{"compound": "diamond cubic elemental silicon", "system": "pair made of a substitutional Ag atom and the H interstitial, charge +1, spin 1/2, about C1 symmetry, nucleus: Si with 3 Si at 2.32 to 2.35 Å and 1 Ag at 2.52 Å, with the most spin", "method": "PBEsol on HSE06 geometries", "remark": "the isotropic part lacks core polarization", "isotropic ²⁹Si hyperfine coupling a [MHz]": -75.7, "axial ²⁹Si hyperfine coupling b (A∥ = a + 2b) [MHz]": -27.6}
{"compound": "alpha-quartz SiO2", "space_group": "P3221", "system": "As on Si's site next to interstitial H, charge -1, spin 1/2, about C1 symmetry, nucleus: Si with 4 O at 1.60 to 1.63 Å, 3.04 Å from the atom with the most spin", "method": "DFT-HSE06", "remark": "this charge is never the stable one; the isotropic part lacks core polarization", "isotropic ²⁹Si hyperfine coupling a [MHz]": -11.4, "axial ²⁹Si hyperfine coupling b (A∥ = a + 2b) [MHz]": -1.04}
{"compound": "beta-trisilicon tetranitride", "space_group": "P6_3/m", "system": "Ti-for-Si substitution, charge -2, spin 1, about Cs symmetry, nucleus: Si with 4 N at 1.65 to 1.77 Å, 2.82 Å from the atom with the most spin", "method": "r²SCAN on HSE06 geometries", "remark": "the isotropic part lacks core polarization", "isotropic ²⁹Si hyperfine coupling a [MHz]": -9.70, "axial ²⁹Si hyperfine coupling b (A∥ = a + 2b) [MHz]": -0.57}
{"compound": "4H-carborundum", "space_group": "P6_3mc", "system": "native C interstitial, 4H polytype, charge 0, spin 1, about Cs symmetry, nucleus: Si with 4 C at 1.85 to 1.89 Å, 5.33 Å from the atom with the most spin, mean of 4 alike", "method": "r²SCAN on HSE06 geometries", "remark": "the isotropic part lacks core polarization", "isotropic ²⁹Si hyperfine coupling a [MHz]": -15.7, "axial ²⁹Si hyperfine coupling b (A∥ = a + 2b) [MHz]": -0.97}